Computed values

Calculations on bcc Mo(110) with an ordered adlayer of one H atom per primitive surface cell (primitive surface unit cell) with PBEsol + Boltzmann transport (remark: the same calculation in r2SCAN missed its lab check; the layer's order was imposed; the layer has no moiré or disorder to scatter from) yield a diffusivity of surface scattering, 1 - p (0 if perfectly specular) of 0.107, a resistivity increase due to surface scattering times film thickness, per surface, for thick films, averaged over the direction of current flow of 1.10 μΩ cm nm, a Δρ·d per surface, thick-film limit, I ∥ [001] of 1.04 μΩ cm nm and a Δρ·d per surface, thick-film limit, I ∥ [1-10] of 1.16 μΩ cm nm.